{"compound": "MoWS2Te2", "space_group": "P3m1, #156", "method": "rev-vdW-DF2", "a [Å]": 3.348, "length of lattice vector c [Å]": 13.27, "density ρ [g cm⁻³]": 7.719, "average nearest-neighbor distance ⟨d_NN⟩ [Å]": 2.531}